C8H8BrNO4S (P-1) / r2SCAN+rVV10 shifted to the HSE06 gap / refractive index at 589 nm (at 40° from c) 1.58 / refractive index at 589 nm (at 48° from a) 1.84 / refractive index at 589 nm (at 37° from b) 1.95
C10H13BiI2O2 (C2/c) / r2SCAN+rVV10 shifted to the HSE06 gap / refractive index at 589 nm (at 39° from a) 1.91 / refractive index at 589 nm (along b) 1.99 / refractive index at 589 nm (at 13° from c) 2.21
tetragonal LaSCl (P4/nmm, No. 129) / r2SCAN+rVV10 shifted to the HSE06 gap / refractive index at 589 nm (across c) 2.30 / refractive index at 589 nm (along c) 2.19
monoclinic Au2HgSe2 (C2/m, No. 12) / r2SCAN+rVV10 shifted to the HSE06 gap / refractive index at 589 nm (at 27° from c) 3.26 / refractive index at 589 nm (along b) 3.26 / refractive index at 589 nm (at 13° from a) 4.24
monoclinic Mo2GaNaO8 (C2/c, No. 15) / r2SCAN shifted to the HSE06 gap / refractive index at 589 nm (perpendicular to the bc plane) 1.95 / refractive index at 589 nm (along b) 1.96 / refractive index at 589 nm (along c) 1.98
KCmS4 (P4/nbm) / r2SCAN shifted to the HSE06 gap / refractive index at 589 nm (across c) 2.64 / refractive index at 589 nm (along c) 2.22
tetragonal NiRb3O2 (P4_2/mnm, No. 136) / r2SCAN+rVV10 shifted to the HSE06 gap / refractive index at 589 nm (across c) 1.87 / refractive index at 589 nm (along c) 1.80
triclinic C16H18N4O2 (P-1, No. 2) / r2SCAN+rVV10 shifted to the HSE06 gap / refractive index at 589 nm (at 14° from b) 1.55 / refractive index at 589 nm (at 26° from a) 1.88 / refractive index at 589 nm (at 26° from c) 1.91
orthorhombic ScMgNa2F7 (Imma, No. 74) / r2SCAN shifted to the HSE06 gap / refractive index at 589 nm (along a) 1.40 / refractive index at 589 nm (along b) 1.40 / refractive index at 589 nm (along c) 1.39
KSmHP3O10 (P-1) / r2SCAN shifted to the HSE06 gap / refractive index at 589 nm (at 56° from b) 1.60 / refractive index at 589 nm (at 23° from a) 1.61 / refractive index at 589 nm (at 36° from b) 1.62
triclinic Ni2AgTeO6 (P1, No. 1) / r2SCAN+U shifted to the HSE06 gap / refractive index at 589 nm (at 61° from b) 2.05 / refractive index at 589 nm (at 31° from c) 2.87 / refractive index at 589 nm (at 29° from b) 3.81
monoclinic C11H16O2S5 (P2_1, No. 4) / r2SCAN+rVV10 shifted to the HSE06 gap / refractive index at 589 nm (along b) 1.83 / refractive index at 589 nm (at 32° from a) 1.85 / refractive index at 589 nm (at 39° from c) 2.11
tetragonal CaSr2PN (P4/mmm, No. 123) / r2SCAN shifted to the HSE06 gap / refractive index at 589 nm (across c) 3.09 / refractive index at 589 nm (along c) 2.98
monoclinic MgV2O10P2 (C2/m, No. 12) / r2SCAN+U shifted to the HSE06 gap / refractive index at 589 nm (along b) 1.73 / refractive index at 589 nm (nearly perpendicular to the ab plane) 1.75 / refractive index at 589 nm (at 5° from a) 1.94
orthorhombic GaRbO2 (Pbca, No. 61) / r2SCAN shifted to the HSE06 gap / refractive index at 589 nm (along a) 1.73 / refractive index at 589 nm (along b) 1.73 / refractive index at 589 nm (along c) 1.74
rhombohedral WGaBa2O6 (R-3m, No. 166) / r2SCAN+U shifted to the HSE06 gap / refractive index at 589 nm (across c) 2.15 / refractive index at 589 nm (along c) 2.13
tetragonal PdCdCs2F6 (I4/mmm, No. 139) / r2SCAN shifted to the HSE06 gap / refractive index at 589 nm (across c) 1.67 / refractive index at 589 nm (along c) 1.61
monoclinic IrZnBa3O6 (C2/c, No. 15) / r2SCAN shifted to the HSE06 gap / refractive index at 589 nm (at 40° from a) 2.32 / refractive index at 589 nm (along b) 1.94 / refractive index at 589 nm (at 37° from c) 2.07
trigonal GaMnCs2H6 (P-3m1, No. 164) / r2SCAN shifted to the HSE06 gap / refractive index at 589 nm (across c) 1.94 / refractive index at 589 nm (along c) 2.23
Bi12FeO20 (I222) / r2SCAN+U shifted to the HSE06 gap / refractive index at 589 nm (along a) 2.45 / refractive index at 589 nm (along b) 2.43 / refractive index at 589 nm (along c) 2.33
NiNb2O6 (P321) / r2SCAN+U shifted to the HSE06 gap / refractive index at 589 nm (across c) 2.38 / refractive index at 589 nm (along c) 2.54
triclinic C26H20N4O18Tb2 (P-1, No. 2) / r2SCAN+rVV10 shifted to the HSE06 gap / refractive index at 589 nm (at 54° from c) 1.57 / refractive index at 589 nm (at 48° from b) 1.92 / refractive index at 589 nm (at 45° from b) 1.98
monoclinic BiCa2LiSe4 (P2/m, No. 10) / r2SCAN+rVV10 shifted to the HSE06 gap / refractive index at 589 nm (at 44° from c) 2.97 / refractive index at 589 nm (along b) 3.09 / refractive index at 589 nm (at 25° from a) 3.14
tetragonal NpCs4S4 (I-42m, No. 121) / r2SCAN+rVV10 shifted to the HSE06 gap / refractive index at 589 nm (across c) 1.96 / refractive index at 589 nm (along c) 1.99
monoclinic Sn2(OH)2Cl6·5H2O (C2/c, No. 15) / r2SCAN+rVV10 shifted to the HSE06 gap / refractive index at 589 nm (at 45° from a) 1.66 / refractive index at 589 nm (along b) 1.68 / refractive index at 589 nm (at 41° from c) 1.70
Ba2SeS (R3m) / r2SCAN+rVV10 shifted to the HSE06 gap / refractive index at 589 nm (across c) 2.24 / refractive index at 589 nm (along c) 2.33
monoclinic C2H10Co2F4N2O6P2 (C2/c, No. 15) / r2SCAN+rVV10 shifted to the HSE06 gap / refractive index at 589 nm (along b) 1.49 / refractive index at 589 nm (at 37° from c) 1.51 / refractive index at 589 nm (at 40° from a) 1.53
KBS2O8 (P4/ncc) / r2SCAN shifted to the HSE06 gap / refractive index at 589 nm (across c) 1.59 / refractive index at 589 nm (along c) 1.57
triclinic C7H7N3O6 (P-1, No. 2) / r2SCAN+rVV10 shifted to the HSE06 gap / refractive index at 589 nm (at 48° from b) 1.49 / refractive index at 589 nm (nearly perpendicular to the ab plane) 1.91 / refractive index at 589 nm (at 34° from a) 2.17
MnC6H2O4N2·2H2O (P-1) / r2SCAN+rVV10 shifted to the HSE06 gap / refractive index at 589 nm (at 47° from a) 1.58 / refractive index at 589 nm (at 25° from c) 1.87 / refractive index at 589 nm (at 41° from b) 1.93
triclinic WCaSrBaO6 (P-1, No. 2) / r2SCAN shifted to the HSE06 gap / refractive index at 589 nm (at 38° from b) 2.07 / refractive index at 589 nm (at 20° from c) 2.08 / refractive index at 589 nm (at 35° from a) 2.09
ThFeH6 (R-3m) / r2SCAN shifted to the HSE06 gap / refractive index at 589 nm (across c) 2.73 / refractive index at 589 nm (along c) 2.79